## β-Si3N4(0001) with 6.0 Si-H and 6.0 NH per nm², O atom (in OH; bonded to H, and to Si of the surface; donating an H bond to N) of reacted atomic O (turned into OH (with H from the slab, on Si)), coverage 0.67 per nm²
PBEsol ΔSCF on r²SCAN+rVV10 geometries results
remark: its lab check passed, but had no case like this; other products may be lower
EB(O 1s) (adsorbate-free surface E_vac = 0, calibrated to one experimental line): 536.47 eV

## aqueous cleavage of the Ge-N bond of Ge(OH)3-NHGeH3 (a cluster model of germanium oxynitride) by OH⁻, 3 further explicit waters, etchant at 1 mol/L, associative path
ωB97M-V/SMD//B3LYP-D4 results
remark: this method missed its lab check
electronic energy of the pre-reaction complex with respect to the separated reactants: -80.4 kJ/mol
Eel(TS1) − Eel(separated reactants) for Ge–O bond formation with H transfer: -41.4 kJ/mol
first-intermediate (adduct) electronic energy relative to the free reactants: -94.3 kJ/mol
TS2 electronic energy (H transfer, vs. free reactants): -59.9 kJ/mol
electronic energy change on forming the second intermediate (an adduct) from the isolated reactants: -79.0 kJ/mol
ΔEel of the H-transfer transition state TS3 vs. separated reactants: -64.2 kJ/mol

## atomic H adlayer on Ir(111), 1.03 nm² cell
rev-vdW-DF2 results
work function at an adsorbate density of 23.3 nm⁻²: 4.86 eV
average net Bader charge on each adsorbate at 23.3 nm^-2: -0.05 e

## subsurface interstitial N under the Mo(110) surface, the most weakly bound atom of an adsorbed layer of 5.3 N atoms/nm² (3 per cell), with the others left on the surface, most stable site up to 2.15 Å deep
rev-vdW-DF2 results
lowest of three vibrational eigenfrequencies with only the N atom free to move: 425 1/cm
N vibrational frequency (second highest of three modes, frozen lattice): 544 1/cm
highest of the three vibrational frequencies of N (host atoms fixed): 693 1/cm

## the aqueous equilibrium [Ru(H2O)6]³⁺ + C3H6NO2⁻ ⇌ [Ru(C3H6NO2)(H2O)4]²⁺ + 2 H2O, ligand, in any protonation state: L-alaninate
r²SCAN-D4/SMD//B3LYP-D4 with no outer waters results
remark: the same calculation in ωB97M-V/SMD missed its lab check; the method's mean absolute error on like measurements is 8.8 log units
log10 of the stability constant at 25 °C: 31.0

## amorphous In-Ga-Zn oxide (In:Ga:Zn = 4:1:1), O atom (bonded to 3 In and 1 Zn; 2.86 Å from the defect) at an O vacancy holding one H (charge -1; as H on metal; the missing O was bonded to 2 In and 1 Ga; nearest metals In at 1.7 Å, In at 1.8 Å, In at 2.1 Å, In at 3.0 Å and In at 3.6 Å)
r²SCAN results
remark: not checked against measurements; a learned potential made the glass; it may ionize in a larger cell; metals trap two of the electrons, and in HSE06 such forms are almost never as stable as charge +1; without the cell's charged background, about 0.2 eV higher per unit of positive charge; with the core hole its sign may differ
O 1s binding energy shift in the initial-state approximation, relative to the O mean in the pristine film: 0.01 eV
initial-state contribution to the O 1s binding energy shift, referenced to the same atom with no defect present: -0.10 eV

## the gas-phase dissociative ionization e⁻ + MoCl2(PMe3)2 → MoCl(PMe3)2 + Cl⁺ + 2 e⁻
r²SCAN-D4//ωB97X-D3(BJ) results
remark: not checked against measurements; a ground state's spin is unsure
0 K thermochemical threshold energy: 17.62 eV

## bare (110) face of tungsten, reaction AcOH → OAc* + H* (by O-H scission; AcOH = acetic acid), 1.13 nm² cell
r²SCAN+rVV10 results
remark: not checked against measurements
energy change of reaction from isolated reactants to adsorbed products: -3.07 eV

## wurtzite aluminum nitride, H dopant on a N site (H_N), charge +2
r²SCAN + T-matrix results
remark: not checked against measurements; the defect's scattering is probably a little low; a weak resonance can come from the cell's size
frequency of resonant phonon scattering: 4.2 THz

## Hg (elemental mercury) in Im-3m, r2SCAN structure
PBEsol + Boltzmann transport with a constant mean free path results
remark: the same calculation in r2SCAN missed its lab check; the lattice has imaginary phonons at 295 K in one or more functionals
Hall carrier concentration nH at 295 K (from the magnitude of the mean RH): 0.954 ×10²² cm⁻³
Hall mobility per nanometre of carrier mean free path (T = 295 K): 3.13 cm²/Vs

## a free-standing (100) film of 6 cation layers cut from monoclinic (P21/c) Hf0.5Zr0.5O2, Hf and Zr in alternate planes, with 4 H2O taken up on each face per 27 Å² cell
r²SCAN+rVV10 results
remark: not checked against measurements
tensile (+) or compressive (−) surface stress along the cell's 5.21 Å axis: -2.09 N/m
surface stress component perpendicular to the 5.21 Å axis (positive in tension): 0.19 N/m
unsigned shear surface stress along the cell's 5.21 Å side: 0.00 N/m

## Ru(0001), with a quarter layer of O in hcp hollows (2×2), C atom (in C2H6N; bonded to 3 H and N; one of 2 alike) of reacted Sn(NMe2)4 (split into C6H18N3Sn (on Ru) and C2H6N (on Ru)), coverage 0.99 per nm²
RPBE ΔSCF on r²SCAN+rVV10 geometries results
remark: not checked against measurements; other products may be lower
C 1s BE shift vs. C bonded to 3 H and N in Sn(NMe2)4(g) (WF of adsorbate-free surface added): -1.11 eV

## wurtzite AlN with B on 8.33% of the cation sites and Y on 8.33% of the cation sites, stress-free, one quasi-random Al40B4Y4N48 cell, single domain
LDA results
remark: the same calculation in r2SCAN+rVV10 missed its lab check
piezoelectric strain constant d33: 8.2 pm/V
piezoelectric strain constant d31: -3.4 pm/V
piezoelectric strain constant d15: -4.4 pm/V
effective piezoelectric coefficient d33,f of a clamped film along c: 5.55 pm/V

## a free-standing (101) film of 8 cation layers cut from polar orthorhombic (Pca21) HfO2, polar axis c, with 2 H2O taken up on each face and 1 × (H⁺ taken off on the positive face and H⁺ added on the negative face) per 36 Å² cell
LDA on r²SCAN+rVV10 geometries results
remark: not checked against measurements
surface energy γ (mean of both faces, relative to the crystal and free H2O at 0 K): 0.12 J/m²
energy measured from the monoclinic (P21/c) bulk and a reservoir of free H₂O at 0 K: 82.1 meV per cation
energy of the parent bulk crystal relative to the bulk monoclinic (P21/c) phase: 48.6 meV per cation
reaction energy ΔE_rxn for H₂O uptake (per cell, bare-film reference, negative if downhill): -9.487 eV

## an isolated pair of neutral Fe and Kr atoms, lowest electronic state found, the interaction energy over the bare nuclei's repulsion
scalar-relativistic r²SCAN results
remark: not checked against measurements
φ(r = 0.6 Å): 0.0382
φ(r = 0.7 Å): 0.0262
φ(r = 0.8 Å): 0.0179
φ(r = 0.9 Å): 0.0120
φ(r = 1 Å): 0.00838
φ(r = 1.1 Å): 0.00587

## clean TiO₂ anatase (101), ordered monolayer of the thiol C11H22S (R-SH → RS* + H*, R = undec-10-enyl, H* on a surface anion), 3.45 molecules per nm², 2 per cell
BEEF-vdW on rev-vdW-DF2 geometries results
remark: not checked against measurements; protons moved, so the layer isn't quite the equation's product
reaction energy per molecule relative to the uncoated surface and gas-phase molecules (negative = favorable): -1.16 eV

## (Sc, F)-codoped Pbcn ZrO₂ with 6.25% of the cations replaced by Sc and 3.12% of the anions by F, stress-free, one quasi-random Zr30Sc2O62F2 cell
r²SCAN+rVV10 results
CN_eff(F): 2.8
mean interatomic distance from F to its bonded neighbors: 2.220 Å

## the transition state for diffusion of B into the Ta(110) surface, 1.6 B atoms/nm², between its most stable site up to 2.15 Å deep and that 2.15 to 4.3 Å deep
rev-vdW-DF2 results
Δr_max (host atoms): 0.49 Å
energy penalty for host lattice deformation: 2.11 eV

## gas-phase reaction SbH2(NEtMe) → SbH + HNEtMe
CCSD(T)//PBE0-D3(BJ) results
remark: not checked against measurements
ΔH_298K for the reaction: 70.5 kJ/mol

## TiN(100) (bare) versus OH-terminated a-SiO₂ at 4.1 per nm², initial uptake of tricarbonyl(trimethylenemethane)ruthenium with no inhibitor, precursor at 10 Pa
transition-state theory on rev-vdW-DF2//r²SCAN+rVV10 (no better than guessing on published processes) results
remark: this method missed its lab check on sticking probabilities; first steps on ideal surfaces, not a film's selectivity; one patch of a glass that a learned potential made; the limits are for a further step that takes 1 s or no time; the reference surface relaxed to a lower form; the slab has a lower form; this approach missed its lab check on selectivity
lower bound on log₁₀(r_TiN(100)/r_SiO₂) at 150 °C: 2.6
lower bound on log₁₀(r_TiN(100)/r_SiO₂) at 250 °C: -0.4
lower bound on log₁₀(r_TiN(100)/r_SiO₂) at 350 °C: -2.2
upper limit of log10 of the uptake rate on TiN(100) over that on SiO₂ at 150 °C: 7.3
upper limit of log10 of the uptake rate on TiN(100) over that on SiO₂ at 250 °C: 7.9
upper limit of log10 of the uptake rate on TiN(100) over that on SiO₂ at 350 °C: 8.5

## splitting of chemisorbed CH₃NH₂ into adsorbed CH₃NH and a hydrogen adatom on Si-terminated MoSi₂(112) with the tetragonal structure
r²SCAN+rVV10//rev-vdW-DF2 results
remark: the same calculation in rev-vdW-DF2 missed its lab check
activation energy from the adsorbed reactant: 0.99 eV
transition-state energy referenced to the vapour-phase reactant: -0.42 eV

## the transition state of the gas-phase silylation Ni(CH2CHCH2)Cp + SiH4 → Ni(SiH3)Cp + CH3CHCH2, singlet path
ωB97X-D3(BJ) results
incipient H–C bond distance: 1.62 Å
MBO(H···C) for the bond being formed: 0.26

## the aqueous oxidation of the Si-Si bond of SiH2(OH)-Si(OH)3 (a cluster model of silicon) by H2O2, 3 further explicit waters, etchant at 1 mol/L, multistep oxidation
PBE0-D3(BJ)/SMD//B3LYP-D4 results
remark: this method missed its lab check; in ωB97M-V/SMD it lies below a neighboring minimum, so is no barrier from that side
free energy of activation from the separated reactants to the first transition state at 25 °C (Si–O bond formation with 2 hydrogen transfers): 64.0 kJ/mol

## wurtzite Zn0.67Mg0.33O with Ca on 8.33% of the cation sites, stress-free, one quasi-random Zn28Mg16Ca4O48 cell
PBEsol results
remark: not checked against measurements
lattice constant a: 3.292 Å
c: 5.184 Å